Calculated properties

thermal ALD of NbSi2 on Si-terminated NbSi2(10-12) from NbI5, then SiCl4, then H2, doses: 10 Pa for 2 s then 100 Pa for 10 s then 100 Pa for 10 s, with 5 s purges
functional: a mean-field microkinetic model on RPBE//rev-vdW-DF2 (worse than guessing on published processes)
remark: this model missed its lab check; saturation is unsure, as dense layers rebuild the surface; etching; that may be false, as this functional puts deposition too far uphill; the amount may depend on the film's assumed reach
net Nb deposition per ALD cycle at 100 °C: -3.0 atoms/nm²
net Si deposition per ALD cycle at 100 °C: -6.0 atoms/nm²
net Nb deposition per ALD cycle at 200 °C: -5.0 atoms/nm²
net Si deposition per ALD cycle at 200 °C: -10 atoms/nm²
net Nb deposition per ALD cycle at 300 °C: -5.0 atoms/nm²
net Si deposition per ALD cycle at 300 °C: -10 atoms/nm²